Simulation summary

Q: What does PBEsol on HSE06 geometries give for a Hf–Si defect pair (HfAl–SiAl) in wurtzite AlN (P63mc) (charge -1, spin 1/2, about Cs symmetry, nucleus: N with 1 Si at 1.85 Å, 3 Al at 1.86 to 1.93 Å and 1 Hf at 2.93 Å, 2.93 Å from the atom with the most spin)?
A: The isotropic ¹⁴N hyperfine coupling a is 0.89 MHz, the axial ¹⁴N hyperfine coupling b (A∥ = a + 2b) is 1.31 MHz, the quadrupole coupling eQVzz/h of ¹⁴N is 0.66 MHz and the net spin on the atom (in its Voronoi cell) is 0.040 electrons.